Calculated properties

At the PBEsol ΔSCF on r²SCAN+rVV10 geometries level, an I atom (bonded to Ti, and to Ti of the surface; one of 4 alike) of intact adsorbed TiI4 on bare, unpassivated (001) surface of the C54 polymorph of TiSi2 (surface coverage 0.64 nm⁻²) (remark: not checked against measurements; the thin slab distorts; the surface is metastable, as it has a lower form; partly dissociated, with a bond stretched by over 18%) shows a core-level I 3d5/2 binding-energy shift (relative to I bonded to Ti in gaseous titanium tetraiodide, after adding the adsorbate-free surface's work function) of -2.68 eV.
According to PBEsol ΔSCF on r²SCAN+rVV10 geometries, an I atom (bonded to 2 Ni of the surface) of reacted TiI4 (split into I2Ti (on Ni and Si), I (on Si) and I (on Ni)) on pristine NiSi(010) in the Pnma setting with b as the smallest lattice parameter (surface coverage 0.89 nm⁻²) (remark: not checked against measurements; the thin slab distorts; the surface is metastable, as it has a lower form; other products may be lower) has a core-level I 3d5/2 binding-energy shift (relative to I bonded to Ti in gaseous titanium tetraiodide, after adding the adsorbate-free surface's work function) of -2.41 eV.
At the r²SCAN ΔSCF on r²SCAN+rVV10 geometries level, an I atom (bonded to 3 Pd of the surface; one of 2 alike) of reacted SiH2I2 (split into SiH (on Pd), H (on Pd) and 2 × I (on Pd)) on bare (111)-oriented palladium surface (surface coverage 0.95 nm⁻²) (remark: not checked against measurements; other products may be lower) shows a BE(I 3d5/2) + Φ(adsorbate-free surface) − BE(I 3d5/2, I bonded to Si in SiH2I2 gas) of -2.13 eV, an I 3d5/2 BE shift, initial-state part (adsorbate-free surface WF added, reference: I bonded to Si in gas-phase SiH2I2) of 1.13 eV and an I 3d5/2 BE shift due to final-state effects, referenced to I bound to Si in SiH2I2 vapor (WF of the adsorbate-free surface added to the BE) of -3.26 eV.